PBEsol gives tetragonal UNI (space group P4/nmm) a highest spin moment of any atom of 1.923 μB. PBEsol gives ZrMoO5 (space group C2/c) (remark: doubtful: it relaxed to a cell whose proportions differ from the given one's by over 8%) a computed largest gap near EF of 2.020 eV and a computed energy of the lowest unoccupied state relative to the highest occupied state of 2.020 eV.